First-principles data

At the SevenNet-l3i5 (machine-learned potential) level, InGaO3 (space group R3c, No. 161) (+0.8% uniaxial strain along [11-20]) (remark: without LO-TO splitting) shows a highest zone-center phonon frequency of 601 cm-1.
At the DFT-PBE level, YScGaN3 (space group P3m1, No. 156) (remark: without LO-TO splitting) shows a highest zone-center phonon frequency of 597 cm-1.
At the PET-OMat-S (machine-learned potential) level, Sn6SbAs3 (space group R-3m, No. 166) (remark: without LO-TO splitting) shows a highest zone-center phonon frequency of 118 cm-1.
According to SevenNet-l3i5 (machine-learned potential), NaHTa2O6 (space group R3) (remark: without LO-TO splitting) has a highest zone-center phonon frequency of 1188 cm-1.